DFT results

| crystal | symmetry | case | method | remark | result |
|---|---|---|---|---|---|
| polar Pca2₁ phase of HfO2 with 6.25 cat.% Al and compensating vacancies on 1.56% of O sites | - | (001) film, 0% biaxial strain, Hf30Al2O63 SQS cell, homogeneous polarization switching with polar and spacer layers interchanged | r²SCAN+rVV10 | not checked against measurements | transition-state energy for polarization switching, relative to the initial polar state 48.8 meV per formula unit; relative energy of the reversed state (initial state = 0, dopants not redistributed) 22.4 meV per formula unit; spontaneous polarization Ps (half the switched charge along c) 43.4 μC/cm2 |
| wurtzite AlN with Zn on 12.5% of the cation sites and Ge on 12.5% of the cation sites | - | stress-free, one quasi-random Al36Zn6Ge6N48 cell, single domain | DFT (LDA) | not checked against measurements | elastic modulus C11 371 GPa; elastic modulus C12 139 GPa; elastic modulus C13 108 GPa; elastic modulus C33 371 GPa; elastic modulus C44 102 GPa |
| wurtzite Al0.83Sc0.17N with Lu on 8.33% of the cation sites | - | stress-free, one quasi-random Al36Sc8Lu4N48 cell | HSE06 on r²SCAN+rVV10 geometries | this method missed its lab check | calculated Eg (counting any defect levels) 4.88 eV |
| gas-phase reaction Ca(acac)2 → Ca(acac) + acac | - | acac: acetylacetonato | a collision-limit estimate on CCSD(T)//PBE0-D3(BJ) | not checked against measurements | log10 of an upper bound on the high-pressure rate constant in s⁻¹ at 200 °C -36.4; log10 of an upper bound on the high-pressure rate constant in s⁻¹ at 300 °C -26.4; log10 of an upper bound on the high-pressure rate constant in s⁻¹ at 400 °C -19.4 |
| anatase O2Ti | I41/amd | copper at the titanium position (Cu_{Ti}), charge +1, spin 2, about Cs symmetry, nucleus: O with 1 Cu at 2.04 Å and 2 Ti at 2.08 to 2.15 Å, 2.04 Å from the atom with the most spin | DFT-HSE06 | a lower, rearranged state exists | ¹⁷O HFC principal value Aii (lowest in magnitude) 1.06 MHz; intermediate-magnitude principal value of the ¹⁷O hyperfine tensor 17.1 MHz; ¹⁷O A-tensor eigenvalue of largest magnitude -81.6 MHz; core-polarisation term of the isotropic ¹⁷O HFCC 32.8 MHz |
| amorphous Ga-Zn oxide (Ga:Zn = 5:1) | - | H on metal at an O vacancy holding one H (charge +1) | LAK on r²SCAN geometries | such values missed their lab check, which had only other elements; a learned potential made the glass; some sites include a lasting rearrangement of the glass | absolute ²H quadrupole coupling constant C_Q, averaged over 6 sites 0.083 MHz; minimum magnitude of the ²H quadrupolar coupling constant C_Q over 6 sites 0.063 MHz; ²H C_Q magnitude (max. of 6 sites) 0.110 MHz; 1σ width of the distribution of ²H quadrupolar coupling (C_Q) magnitudes over 6 sites 0.016 MHz |
| rutile SnO2 | P42/mnm | Ir on Sn's site | DFT-r2SCAN | - | Ir–O nearest-neighbour bond length for charge +3 1.88 Å; off-center displacement of Ir (charge state +3) 0.00 Å; Ir–O nearest-neighbour bond length for charge +2 1.91 Å; off-center displacement of Ir (charge state +2) 0.00 Å; Ir–O nearest-neighbour bond length for charge +1 1.96 Å; off-center displacement of Ir (charge state +1) 0.00 Å |
| Au_6 adsorbed on O-for-N substituted TiN(111) (the next N layer fully replaced by O) | - | no reaction with the surface | RPBE | the same calculation in r2SCAN+rVV10 missed its lab check; a larger cell may hold a lower, longer shape; an idealized termination | energy of the heaped or upright form less the flat-lying form 0.02 eV |
| thermal ALD of Mo on Mo(110) from Mo(C6H6)2, then HCHO | - | doses: 10 Pa for 2 s then 100 Pa for 10 s, with 5 s purges | a mean-field microkinetic model on r²SCAN+rVV10//rev-vdW-DF2 (worse than guessing on published processes) | this model missed its lab check; the model has no sink for the precursor's carbon, so any that stays limits growth; saturation is unsure, as dense layers rebuild the surface; no growth of Mo, with solid C favoured; that may be false, as this functional puts deposition too far uphill | net Mo growth per cycle at 200 °C 0.00 atoms/nm²; net Mo growth per cycle at 300 °C 0.00 atoms/nm² |
| electron-attachment-induced cleavage of vapor-phase WH3 into neutral WH2 and the atomic hydrogen anion | - | - | ωB97M-V//ωB97X-D3(BJ) | not checked against measurements | Eth (thermochemical, 0 K) 2.17 eV |
| OH-terminated amorphous Al2O3 (7.2 OH nm⁻²) | - | reaction CoCp(CO)2 → Co(CO)2* + C5H5* (CoCp(CO)2 = dicarbonyl(cyclopentadienyl)cobalt), cell footprint 1.11 nm² | rev-vdW-DF2//r²SCAN+rVV10 | r2SCAN+rVV10 missed its lab check on barriers; a higher saddle may lie on the way; one patch of a glass that a learned potential made; other bonds change too; the saddle covers only part of the step; the slab has a lower form | transition-state energy relative to the separated reactants 1.57 eV |
| HfSiO4 | I41/amd | vacancy of Hf, charge +2, spin 1, about C2 symmetry, nucleus: Hf with 8 O at 2.11 to 2.29 Å, 4.23 Å from the atom with the most spin, mean of 2 alike | DFT-HSE06 | the state is in doubt | spin-up minus spin-down electron count in the atom's Voronoi cell 0.000 electrons |
| gaseous SiI(OMe)3 | - | name: iodotrimethoxysilane | PBE0-D3(BJ)//ωB97X-D3(BJ) | not checked against measurements; the ion is at best metastable | adiabatic electron affinity EA_ad 0.01 eV; VDE of the anion 2.10 eV |
| the aqueous cleavage of the Zn-O bond of Zn(OH)(H2O)2-OGa(OH)2(H2O) (a cluster model of an oxide of In, Ga, Zn or Sn, such as IGZO or ITO) by HF2⁻ | - | 3 further explicit waters, etchant at 1 mol/L, a path on which the metal first binds the new group | ωB97M-V/SMD//B3LYP-D4 | this method missed its lab check; the metal has fewer neighbors than in many solids, so may react far more easily than its film; the metal may hold too few waters; ωB97M-V's barriers on metals are below measured ones; forms with a further bridge, which can be much lower, were left out | gas-phase electronic term ΔE‡_gas of the Gibbs energy of activation at 25 °C 32.6 kJ mol⁻¹; contribution of implicit solvation to the free energy of activation at 25 °C -23.6 kJ mol⁻¹; ΔZPE‡ at 25 °C 1.5 kJ mol⁻¹; thermal enthalpy part of the Gibbs energy barrier at 25 °C -2.2 kJ mol⁻¹; activation entropy term −TΔS‡ at 25 °C 5.2 kJ mol⁻¹ |
| gas-phase reaction [BiF3]2 → 2 BiF3 | - | - | ωB97M-V//PBE0-D3(BJ) | not checked against measurements | dissociation enthalpy at 298 K 80.8 kJ mol⁻¹; ΔG_rxn at 298 K and 1 bar 35 kJ mol⁻¹; ΔG_rxn at 500 K and 1 bar 1 kJ mol⁻¹; ΔG_rxn at 700 K and 1 bar -32 kJ mol⁻¹ |
| bare Cu(111) | - | reaction [C4H9O3P]H* + Hf(NEtMe)4 → [C4H9O3P]Hf(NEtMe)3* + HNEtMe (Hf(NEtMe)4 = tetrakis(ethylmethylamido)hafnium) at a full inhibitor layer of butylphosphonic acid (bound by BuPO3H2 → PC4H10O3* + ½ H2; 5.4 per nm²), less one molecule per cell,, 1.48 nm² cell | r²SCAN+rVV10 | an unconfirmed saddle; the reference layer relaxed to a lower form | reacting H-N distance at the transition state 1.03 Å; reacting Hf-O distance at the transition state 3.00 Å; reacting O-H distance at the transition state 1.85 Å; reacting Hf-N distance at the transition state 2.34 Å |
| amorphous In-Zn mixed oxide with a molar In-to-Zn ratio of 1:5 | - | O atom (bonded to 1 In and 3 Zn; 3.65 Å from the defect) at interstitial H (charge +1; as a hydroxyl; nearest metals Zn at 2.4 Å, Zn at 2.5 Å, Zn at 2.5 Å, Zn at 2.6 Å and Zn at 2.7 Å) | LAK on r²SCAN geometries | such values missed their lab check; a learned potential made the glass; includes a lasting rearrangement of the glass | ¹⁷O quadrupolar coupling constant C_Q -2.53 MHz |
| the aqueous cleavage of the Si-O bond of Si(CH3)3-OSi(OH)3 (a cluster model of a silylated oxide or low-k film) by HF with HCl | - | 3 further explicit waters, etchant at 1 mol/L, its parts already together, direct path with no adduct | LC-ωPBE-D3(BJ)/SMD//B3LYP-D4 | this method missed its lab check; the change with temperature is unreliable | log10 of the pseudo-first-order Eyring rate constant per bond in s⁻¹ at 80 °C and 1 mol/L preassociated etchant -2.8 |
| the aqueous cleavage of the Si-Si bond of SiH2-SiH2 in the ring SiH2(SiH2)5 (a cluster model of amorphous silicon) by OH⁻ | - | 3 further explicit waters, etchant at 1 mol/L, associative path | PBE0-D3(BJ)/SMD//B3LYP-D4 | this method missed its lab check | ΔG‡ at 25 °C (maximum rise in G from the reactants or any prior minimum) 55.9 kJ mol⁻¹; log10 of the reaction rate per bond in 1/s from the Eyring equation at 25 °C with 1 M etchant 3.0 |
| Si(111) surface with each outermost Si atom capped by one H atom | - | surface Si atom (bonded to H and 3 Si; 1.0 Å below the adsorbate-free surface's top heavy atom) beside reacted H2O2 (split into 2 × OH (on Si)), adsorption density 0.87 nm⁻² | r²SCAN on r²SCAN+rVV10 geometries | other products may be lower | net Bader charge of the silicon atom in the ground state 0.40 e; final-state Bader charge of Si, including the core-hole charge -0.89 e |
| gas-phase reaction Mg(SH)2 → Mg(SH) + SH | - | - | a collision-limit estimate on ωB97M-V//PBE0-D3(BJ) | not checked against measurements | log10 of an upper bound on the high-pressure rate constant in s⁻¹ at 200 °C -21.9; log10 of an upper bound on the high-pressure rate constant in s⁻¹ at 300 °C -15.1; log10 of an upper bound on the high-pressure rate constant in s⁻¹ at 400 °C -10.4 |
| amorphous In-Ga-Zn oxide (In:Ga:Zn = 1:3:2) | - | O atom (of a hydroxyl; neighbours Ga at 1.86 Å (which has 4 O), In at 2.13 Å (5 O); H at 0.973 Å; 0.97 Å from the defect) at interstitial H (charge +1; as a hydroxyl; nearest metals Ga at 2.3 Å, Zn at 2.7 Å, In at 2.7 Å, Ga at 2.9 Å and In at 2.9 Å), 1 eV broadening, energy scale calibrated to ZnO's measured peak | r²SCAN with a full core hole | not checked against measurements; a learned potential made the glass | maximum cross section σ_max of the sole O K-edge absorption peak 1.96 Mb |
| non-crystalline InGaZnO4 | - | H atom (neighbours Zn at 1.67 Å (which has 3 O), Ga at 2.07 Å (5 O), In at 2.26 Å (4 O); nearest O at 2.46 and 2.69 Å) at an O vacancy holding one H (charge -1; as H on metal; the missing O was bonded to 2 In, 1 Ga and 1 Zn; nearest metals Zn at 1.6 Å, Ga at 2.2 Å, In at 2.4 Å, Ga at 3.1 Å and In at 3.3 Å) | LAK on r²SCAN geometries | such values missed their lab check, which had only other elements; a learned potential made the glass; metals trap two of the electrons, and in HSE06 such forms are almost never as stable as charge +1 | nuclear quadrupole coupling constant C_Q of ²H 0.053 MHz; quadrupolar asymmetry parameter ηQ 0.46 |
| α-AlF3(01-12) at its fivefold-coordinated site | - | top Al atom (originally bonded to 5 F) carrying 2 Me2amd (the surface has 2 F fewer; Me2amd = N,N'-dimethylacetamidinate), simulation cell with a 1.92 nm² cross-section parallel to the surface | r²SCAN+rVV10 | a state may be metastable | atomic charge of Al from Bader analysis 2.63 e; total Bader charge of the ligands -1.56 e; outward relaxation of the Al atom 1.12 Å; length of the shortest bond between Al and a surface atom 1.82 Å; number of surface bonds retained by the Al atom 4 |